- AlH(CH3)2Cl adsorbed on CoAl(110) exposing both Al and Co atoms: rev-vdW-DF2 (remark: some starts fell apart, so it may be short-lived) shortest interfacial Al–Co bond, adsorbate Al to surface Co 2.54 angstrom, nearest-neighbor distance from adsorbate Al to surface Al 3.08 angstrom, shortest interfacial Cl–Co bond, adsorbate Cl to surface Co 2.32 angstrom, shortest interfacial H–Co bond, adsorbate H to surface Co 1.53 angstrom, intra-adsorbate Al–C bond length 1.97 angstrom, intra-adsorbate Al–Cl bond length 2.52 angstrom